First-principles data

crystal & space group & system & method & remark & result \\
\hline
Ni4CuIn & F-43m & neutral In vacancy, 24-atom cell & r²SCAN & not the ground state; doubtful & electronic density of states near the Fermi level (within about 0.4 eV) 0.985 states/eV per atom \\
V4AuSiC2(11-20) slab & P-6m2, #187 & 7.3-Å-thick slab & SevenNet-l3i5 (machine-learned potential) & - & specific surface energy 2.65 J/m² \\
Y3Pt4Ge4 & C2/m & neutral Pt vacancy, 33-atom cell, from the pure elements & HSE06 & doubtful: it includes the strain energy of another functional's geometry & ΔEf 2.27 eV \\
MgLaRhSi2 & I-4m2, #119 & Sn atom occupying a Si lattice site (SnSi), 1 of 10 replaced & MACE-MPA-0 (machine-learned potential) & - & energy of substitution 0.66 eV \\
IrCo3Si2 & Pmc21 & neutral Co-on-Ir antisite, 24-atom cell, from the pure elements & HSE06 & doubtful: it includes the strain energy of another functional's geometry & ΔEf 0.53 eV \\
gamma-TiAl & P4/mmm & Cr substituting for Ti, 1 in 16 & r²SCAN & - & length of lattice vector a 2.796 Å; unit-cell parameter c 4.054 Å; average of the 12 shortest interatomic distances from the doping site 2.773 Å; per-atom volume change ΔV/V0 -1.324 % \\
BeCd2SeTe2 & Imm2, #44 & neutral Te monovacancy (VTe) (next to 2 Be and 2 Cd), 30-atom simulation cell & HSE06 & - & calculated widest band gap in the vicinity of the Fermi level 2.207 eV; calculated HOMO-LUMO gap 2.207 eV \\
Mg3Cd2ZnS6 & P3m1, #156 & - & HSE06 & - & calculated widest band gap in the vicinity of the Fermi level 2.832 eV; calculated HOMO-LUMO gap 2.832 eV \\
TaAsTe(100) slab & Immm, #71 & 3.6-Å-thick slab & HSE06 & - & E_vac − EF 4.14 eV \\
YRuRh2C & P4/mmm, #123 & neutral Y monovacancy (VY), 30-atom simulation cell, with respect to the elemental phases & PET-OMat-S (machine-learned potential) & - & ΔEf 4.77 eV \\
BaLaNO & Pca21, #29 & - & PBEsol & - & formation energy from the elements -1.94 eV per atom \\
Al8P5Sb3 & Amm2, #38 & Si atom occupying a P lattice site (SiP) (site 1 of 4), 1 of 20 replaced & HSE06 & - & energy of substitution 2.27 eV \\
Mg4CdHgZn2Se8 & Pm, #6 & - & r²SCAN50 & - & calculated band gap Eg 4.24 eV \\
InGa2P3(100) slab & C2/m, #12 & 11.9-Å-thick slab & LDA & doubtful: it includes the strain energy of another functional's geometry & specific surface energy 0.93 J/m² \\
RbLiZnS2 & I-4m2, #119 & - & rSCAN & - & calculated band gap Eg 3.03 eV \\
Be12Pd & I4/mmm, #139 & - & r²SCAN+SOC & - & electronic density of states near the Fermi level (within about 0.4 eV) 0.151 states/eV per atom \\
Co8In(001) slab & I4/mmm, #139 & 7.1-Å-thick slab & PBEsol & - & E_vac − EF 4.62 eV \\
Mn2FePtNi4 & Cmmm, #65 & - & PBEsol & doubtful: it relaxed to a cell whose proportions differ from the given one's by over 8% & mixing enthalpy with respect to Cmmm Mn3PtNi4 and Cmmm Fe3PtNi4 17.55 meV per atom; Poisson's ratio (Voigt–Reuss–Hill average) 0.288; vL (polycrystal) 5.243 km/s; shear sound speed (polycrystalline) 2.862 km/s; θD^el 420.7 K \\
In4AlSb5 & I-4m2, #119 & Te atom occupying a Sb lattice site (TeSb) (site 3 of 3), 4% Te substitution & HSE06 & - & calculated widest band gap in the vicinity of the Fermi level 0.535 eV; calculated HOMO-LUMO gap 0.000 eV \\
TiTa3Nb2C3 & P3m1, #156 & neutral Ta-on-Nb antisite (TaNb) (site 1 of 2), 36-atom simulation cell & optB88-vdW & - & electronic density of states near the Fermi level (within about 0.4 eV) 0.518 states/eV per atom \\
MgHg3Te4 & P-43m, #215 & Ag atom occupying a Hg lattice site (AgHg), 1 of 12 replaced & PBEsol & - & energy of substitution 0.56 eV \\
Sn2Te3 & R-3m, #166 & P atom occupying a Te lattice site (PTe) (3-fold site), 1 of 21 replaced & PET-OMAD-S (machine-learned potential) & doubtful: it includes the strain energy of another functional's geometry & energy of substitution 0.82 eV \\
CsCuF3 & I4/mcm, #140 & - & PBEsol & - & electronic density of states near the Fermi level (within about 0.4 eV) 0.217 states/eV per atom \\
Pd2AuZn & P4/mmm & Hg substituting for Au, 1 in 8 & PET-OMat-S (machine-learned potential) & - & energy of substitution -0.11 eV \\
BiGaTeO6 & P312 & (11-20) surface, 10.4 Å film & PBEsol & - & ionization potential 7.12 eV \\
Mg2Ga2S5 & P-3m1, #164 & sheet, 1-layer slab & rVV10 & - & E_vac − E_CBM 4.48 eV \\
NiAlP & - & (110) film, about 12 Å thick, orientation given in the ordered crystal's axes, with indium in place of the outermost aluminum & PBEsol & - & ⟨dNN⟩ 2.336 Å; thickness excluding van der Waals radii 10.88 Å; nearest-neighbour separation between a substitutional atom and the host film 2.629 Å \\
Sc2IrCo(110) slab & Fm-3m, #225 & 11.1-Å-thick slab & BEEF-vdW & doubtful: it includes the strain energy of another functional's geometry & specific surface energy 1.88 J/m² \\
HfTi4NbN6 & P4/mmm, #123 & Zr atom occupying a Ti lattice site (ZrTi) (site 2 of 2), 1 of 16 replaced & MACE-MPA-0 (machine-learned potential) & - & energy of substitution 0.36 eV \\
super-Cmcm indium(III) antimonide & - & - & WC & - & electronic density of states near the Fermi level (within about 0.4 eV) 0.352 states/eV per atom \\
TiS2 (titanium(IV) sulfide) & I41/amd, #141 & Bi atom occupying a Ti lattice site (BiTi), 1 of 8 replaced & PBEsol & - & unit-cell parameter c 9.871 Å; average of the 6 shortest interatomic distances from the doping site 2.702 Å; per-atom volume change ΔV/V0 6.657 % \\
PtNiCu2Al6 & Cm, #8 & - & LDA & doubtful: it includes the strain energy of another functional's geometry & formation energy from the elements -0.50 eV per atom \\